{"formula": "wurtzite AlN", "sg": "P63mc", "case": "interstitial Cr, charge +3, 3 unpaired electrons", "xc": "HSE", "Cr–Al interatomic distance (2 closest Al neighbours) [Å]": 2.33, "Cr–Al stretching force constant for the 2 nearest Al neighbors [eV/Å²]": 10.9, "Cr–N distance (6th nearest N atom) [Å]": 2.37, "k_stretch(Cr–N) for the 6th nearest N [eV/Å²]": -1.9, "3rd shortest Cr–Al interatomic distance [Å]": 2.42, "Cr–Al stretching force constant for the 3rd nearest Al atom [eV/Å²]": 8.7}